First-principles data

orthorhombic NbWGeSi3 (#38), neutral Ge(W) defect, supercell of 36 atoms | DFT-PBEsol | DOS within ~0.4 eV of E_F: 0.329 states/eV per atom
W2MoReS8 (Pm) | rev-vdW-DF2 | ΔE_f: -0.91 eV per atom
monoclinic SnSiGe4C6 (#8) | GFN1-xTB (tight binding) | direction-averaged hole mass m_h (harmonic mean): 0.558 m_e | mixing enthalpy with respect to Cm SnSi5C6 and Cm SnGe5C6: -35.83 meV per atom
(100)-oriented tetragonal Ga3As2P surface (#119), t_film = 4.0 Å | PBE0@PBE | computed lowest direct bandgap: 3.077 eV
In4P3As (Amm2) | DFT-PBEsol | length of lattice vector a: 4.188 Å | b-axis lattice constant: 8.375 Å | unit-cell parameter c: 11.83 Å | mass per unit volume: 5.019 g/cc | average distance from each atom to its closest neighbor: 2.552 Å | average nearest-neighbor distance around In (CN = 4): 2.564 Å
orthorhombic Ba2CaHf3O9 (#38) | SevenNet-l3i5 (machine-learned potential) | ΔE_f: -3.34 eV per atom
Be2YNbSi2 (P-3m1), neutral Si-on-Nb antisite, under +2% of biaxial strain in the (0001) plane (on the ordered crystal's own axes), 24-atom cell | DFT-PBEsol | DOS within ~0.4 eV of E_F: 0.319 states/eV per atom
(010)-oriented monoclinic IrPd2NiGe2 surface (#11), t_film = 7.5 Å | rVV10 | workfunction: 5.00 eV
Mo2S3Se, two-dimensional (2D) nanosheet | DFT (LDA) (remark: doubtful) | VBM depth below vacuum: 5.79 eV
MnP-type ZrTe (#62) | DFT (LDA) | ΔE_f: -0.97 eV per atom
(001)-oriented orthorhombic CoNiAl2 surface (#63), t_film = 8.2 Å | DFT-PBE | total magnetic moment per atom: 0.00 μ_B/atom
trigonal W2Mo2SSe7 (#156), neutral V(Se) defect (site 4 of 7), supercell of 36 atoms | r2SCAN+D3(BJ) | average outward breathing displacement of the defect's nearest neighbours: -0.088 Å | maximum displacement of a host atom from its unrelaxed position: 0.096 Å
BiS2 (C2/m), (001) surface, 22.0 Å film | SevenNet-0 (machine-learned potential) | surface energy γ: 0.08 J/m2
(110)-oriented B2 MgAu surface (#221), t_film = 11.5 Å | DFT-PBEsol | average distance from each atom to its closest neighbor: 2.796 Å | slab thickness between the outermost nuclei: 9.347 Å | min. internuclear distance: 2.756 Å
Ge2Si (C2/c), (001) surface, 12.9 Å film, hydrogen-capped | HSE06@PBE | computed energy band gap: 1.47 eV
hexagonal HfZrFe4 (#187), neutral V(Zr) defect, supercell of 36 atoms | DFT-PBEsol | DOS within ~0.4 eV of E_F: 1.020 states/eV per atom | spin polarisation of the electronic states near the Fermi level: -4.82 % | net μ_spin per cell: 32.23 Bohr magnetons | largest local magnetic moment (spin contribution): 1.738 Bohr magnetons
MoSTe, two-dimensional (2D) nanosheet | hybrid DFT (HSE06) (remark: doubtful) | E_vac − E_CBM: 3.29 eV
tetragonal HfZrN2 (#123), -0.8% biaxial strain in the (001) plane | DFT (LDA) | DOS within ~0.4 eV of E_F: 0.296 states/eV per atom
(10-11)-oriented rhombohedral Ca2P surface (#166), t_film = 7.1 Å | DFT-PBEsol | average distance from each atom to its closest neighbor: 2.745 Å | slab thickness between the outermost nuclei: 4.303 Å | min. internuclear distance: 2.710 Å
BaAg2TiSe4 (I222) | CHGNet 0.3.0+D3(BJ) (machine-learned potential) (remark: doubtful: it relaxed to a cell whose proportions differ from the given one's by over 8%) | atomic volume: 25.6 Å³/atom
(110)-oriented tetragonal V2MnCo surface (#123), t_film = 4.0 Å | DFT-PBEsol | DOS within ~0.2 eV of E_F: 0.963 states/eV per atom | largest local magnetic moment (spin contribution): 0.001 Bohr magnetons
(110)-oriented zinc-blende InSb surface, t_film = 9.4 Å | PBE+D3(BJ) | E_vac − E_CBM: 3.86 eV [experiment: electron affinity = 4.59 eV (single crystal, (110) face, photoelectric threshold minus gap)]
Ga6Al2In4As3Sb9 (Cm) | DFT-PBEsol | atomic volume: 29.0 Å³/atom
cubic TaNb3C4 (#221) | LAK | atomic volume: 11.4 Å³/atom